Crystal, System, Functional, Result
an isolated pair of neutral Fe atoms, "lowest electronic state found, spin-unrestricted", scalar-relativistic r2SCAN, mean-square total spin ⟨S²⟩ at a distance of 0.6 Å 6.00; mean-square total spin ⟨S²⟩ at a distance of 0.7 Å 6.02; mean-square total spin ⟨S²⟩ at a distance of 0.8 Å 6.02; mean-square total spin ⟨S²⟩ at a distance of 0.9 Å 2.15; mean-square total spin ⟨S²⟩ at a distance of 1 Å 2.01; mean-square total spin ⟨S²⟩ at a distance of 1.1 Å 2.01
iron–yttrium neutral-atom pair in isolation, "spin-polarized (unrestricted), lowest state found", scalar-relativistic r2SCAN, mean-square total spin ⟨S²⟩ at a distance of 0.25 Å 0.76; mean-square total spin ⟨S²⟩ at a distance of 0.3 Å 0.76; mean-square total spin ⟨S²⟩ at a distance of 0.35 Å 3.76; mean-square total spin ⟨S²⟩ at a distance of 0.4 Å 3.76; mean-square total spin ⟨S²⟩ at a distance of 0.45 Å 3.75; mean-square total spin ⟨S²⟩ at a distance of 0.5 Å 0.85
oxygen–argon neutral-atom pair in isolation, "spin-polarized (unrestricted), lowest state found", scalar-relativistic r2SCAN, mean-square total spin ⟨S²⟩ at a distance of 0.1 Å 2.00; mean-square total spin ⟨S²⟩ at a distance of 0.125 Å 2.00; mean-square total spin ⟨S²⟩ at a distance of 0.15 Å 2.00; mean-square total spin ⟨S²⟩ at a distance of 0.2 Å 2.00; mean-square total spin ⟨S²⟩ at a distance of 0.25 Å 2.00; mean-square total spin ⟨S²⟩ at a distance of 0.3 Å 2.00
an isolated pair of neutral Ge and Y atoms, "lowest electronic state found, spin-unrestricted", scalar-relativistic r2SCAN, mean-square total spin ⟨S²⟩ at a distance of 0.3 Å 0.75; mean-square total spin ⟨S²⟩ at a distance of 0.35 Å 0.76; mean-square total spin ⟨S²⟩ at a distance of 0.4 Å 1.07; mean-square total spin ⟨S²⟩ at a distance of 0.45 Å 0.75; mean-square total spin ⟨S²⟩ at a distance of 0.5 Å 0.76; mean-square total spin ⟨S²⟩ at a distance of 0.6 Å 3.76